Computed values

When the initial uptake of HfCl4 after the inhibitor (dimethylamino)trimethylsilane (100 Pa; a full layer wherever it stays) on disordered RuO2 layer on Ru(0001), with 3.8 OH per nm² (a model of ruthenium's native oxide) versus amorphous SiO2 with 4.1 OH per nm² (10 Pa precursor partial pressure) is calculated with transition-state theory on optB88-vdW//r2SCAN+rVV10 (no better than guessing on published processes) (remark: r2SCAN+rVV10 missed its lab check on sticking probabilities; first steps on ideal surfaces, not a film's selectivity; one patch of a glass that a learned potential made; the slab has a lower form; this approach missed its lab check on selectivity; uptake on SiO2 may be too high; uptake on oxidised Ru is rough), the log10 of the uptake rate on oxidised Ru over that on SiO₂ at 150 °C is 0.1 and the log10 of the uptake rate on oxidised Ru over that on SiO₂ at 250 °C is 0.0.